Computed values

1. CaPb3Ge2O8 (space group C2): HSE06 formation enthalpy -1.67 eV per atom
2. CaY3 (space group P63/mmc), (10-10) slab, slab thickness = 12.6 Å: r2SCAN density of states within about 0.2 eV of the Fermi energy 1.963 states/eV per atom
3. Zr2MnRh (space group P4/mmm), (110) slab, slab thickness = 4.5 Å: PBEsol (remark: doubtful: a missing or small moment may come from starting with too little spin, or none) mean distance to the closest neighbouring atom 2.441 Å, extent of the slab's atomic coordinates along the surface normal 2.542 Å, shortest nearest-neighbor distance 2.371 Å
4. AsP, neutral Vac(P) in a sheet, 32-atom supercell, P-rich conditions: HSE06 (remark: doubtful: it includes the strain energy of another functional's geometry) ΔE_f 2.35 eV
5. Ti3GaC (space group P4/mbm), (100) surface, 8.7 Å film: HSE06 (remark: doubtful: it includes the strain energy of another functional's geometry) surface energy per unit area 2.46 J m⁻²
6. cubic antiperovskite Ca3SnO, Bi(Sn), 1 of 8 replaced: r²SCAN+D3(BJ)-ATM (remark: doubtful) substitution energy E_sub -0.12 eV
7. MnCr2TaO8 (space group Cmmm), (010) slab, slab thickness = 9.6 Å: r²SCAN+rVV10 (remark: not the ground state) work function Φ 6.55 eV
8. Mg4NbRh5 (space group P4/mmm), (101) slab, slab thickness = 12.2 Å: HSE06 (remark: doubtful: it includes the strain energy of another functional's geometry) surface energy per unit area 2.00 J m⁻²
9. In3Al2As4Sb (space group Imm2), (100) surface, 8.5 Å film: WC calculated smallest valence-to-conduction band gap at the same k-point 1.089 eV
10. CdHg4Zn2Te7 (space group Imm2), Sb(Te) (site 3 of 7), 1 of 14 replaced: PBEsol calculated E_gap (HOMO-LUMO) 0.000 eV
11. LiSrBi (space group Pnma), (100) slab, slab thickness = 16.2 Å: WC VBM depth below vacuum 3.57 eV
12. Ti2Pd2GaSb (space group I-42d), (110) slab, slab thickness = 6.4 Å: LDA (remark: doubtful: it includes the strain energy of another functional's geometry) surface energy per unit area 1.95 J m⁻²
13. calcium zirconate (space group R3c): HSEsol calculated bandgap energy 5.97 eV
14. Ti2Pt9In (space group P4/mmm): TM density of states within about 0.4 eV of the Fermi energy 0.414 states/eV per atom
15. MnHgSe2 (space group R-3m), (11-20) slab, slab thickness = 6.7 Å: PET-OMat-S (machine-learned potential) surface energy per unit area 0.38 J m⁻²
16. Y4GaTeSe2 (space group P2/m), Al(Ga), 1 of 4 replaced: PBEsol density of states within about 0.4 eV of the Fermi energy 0.402 states/eV per atom
17. Y6PtIn2 (space group P-62m), neutral O(i), relative to the pure elements, supercell of 27 atoms: PBEsol ΔE_f -5.71 eV
18. In3Ga2Sn2 (space group C2/m), (100) slab, slab thickness = 15.3 Å: PBEsol+D3(BJ) work function Φ 4.00 eV
19. Co3PdNi (space group Cmcm): EAM (force field) K_0 170 GPa
20. TiRh5Zn2 (space group I4/mmm), (100) slab, slab thickness = 5.9 Å: LDA (remark: doubtful: it includes the strain energy of another functional's geometry) surface energy per unit area 2.77 J m⁻²
21. Ba4HfO6 (space group R-3c), La(Ba) (6-fold site), 1 of 16 replaced: PBEsol (remark: doubtful) substitution energy E_sub -0.40 eV
22. Sc4PdZnAl2 (space group R-3m), neutral Vac(Al), relative to the pure elements, supercell of 32 atoms: PBEsol ΔE_f 1.47 eV
23. Ba3AlN3 (space group P63/m), neutral Al(i), relative to the pure elements, supercell of 42 atoms: HSE06 (remark: doubtful: it includes the strain energy of another functional's geometry) ΔE_f -0.16 eV
24. Ta3B2 (space group P4/mbm), Au substituting for Ta (12-fold site), 1 in 18: PBEsol substitution energy E_sub 1.59 eV